Calculations on C₁₅H₁₆N₂ (space group P1̄, triclinic) with r2SCAN+rVV10 yield an E_f of -0.05 eV atom⁻¹.
With r2SCAN, we obtain for Ca2ScRh5Ge2 (space group P4/mbm) an E_f of -0.73 eV atom⁻¹.
Calculations on Na2CaHfS4 (space group P2/m) with r2SCAN yield an E_f of -1.87 eV atom⁻¹.
Calculations on Sc₂Y₃S₇ (space group Cm, monoclinic) with r2SCAN yield an E_f of -2.33 eV atom⁻¹.